DFT results

GGA-PBEsol run on B2 nickel monoaluminide, missing Al atom (remark: not checked against measurements) finished: isotropic principal value of the elastic dipole (positive if it expands the crystal) = -6.2 eV
r²SCAN run on diamond cubic Si (Fd-3m), interstitial Hf, in its lowest form at each charge (remark: the spin is unsure) finished: isotropic principal value of the elastic dipole (positive if it expands the crystal) (charge +1, Fermi level at the valence band top) = 8.4 eV
r²SCAN run on nickel disilicide (Fm-3m, no. 225), Sb-for-Si substitution (remark: not checked against measurements) finished: isotropic principal value of the elastic dipole (positive if it expands the crystal) = 14.3 eV
r²SCAN run on magnesium monoxide, Ag-for-Mg substitution, ground-state structure at each charge state q (remark: not checked against measurements) finished: isotropic principal value of the elastic dipole (positive if it expands the crystal) (charge -1, Fermi level at the valence band top) = 12.4 eV
GGA-PBEsol run on CsCl-type ruthenium monoaluminide, Ti-for-Al substitution (remark: not checked against measurements) finished: isotropic principal value of the elastic dipole (positive if it expands the crystal) = 2.6 eV
HSE run on zinc-blende SiGe, Li interstitial, ordered alloy, lowest-energy configuration along the migration path (remark: a rival form or path lies close; not checked against measurements) finished: isotropic principal value of the elastic dipole (positive if it expands the crystal) (charge +1, Fermi level at the valence band top) = 3.8 eV
GGA-PBEsol run on fluorite-type cobalt disilicide (Fm-3m, no. 225), Sb-for-Si substitution (remark: not checked against measurements) finished: isotropic principal value of the elastic dipole (positive if it expands the crystal) = 11.8 eV
r²SCAN run on germanium, Ga interstitial, in the most stable geometry along its diffusion pathway (remark: this method missed its lab check) finished: isotropic principal value of the elastic dipole (positive if it expands the crystal) (charge +1, Fermi level at the valence band top) = 10.1 eV
GGA-PBEsol run on Au (Fm-3m), Sb on Au's site (remark: this method missed its lab check) finished: isotropic principal value of the elastic dipole (positive if it expands the crystal) = 7.8 eV
RPBE run on aluminium, substitutional vanadium dopant (remark: the same calculation in PBEsol missed its lab check) finished: isotropic principal value of the elastic dipole (positive if it expands the crystal) = -2.7 eV
GGA-PBEsol run on nickel, substitutional Co dopant (remark: the same calculation in RPBE missed its lab check) finished: isotropic principal value of the elastic dipole (positive if it expands the crystal) = 0.0 eV
GGA-PBEsol run on metallic silver, substitutional W dopant (remark: this method missed its lab check) finished: isotropic principal value of the elastic dipole (positive if it expands the crystal) = -0.6 eV
r²SCAN run on molybdenum, substitutional Mg dopant (remark: the same calculation in PBEsol missed its lab check) finished: isotropic principal value of the elastic dipole (positive if it expands the crystal) = 1.1 eV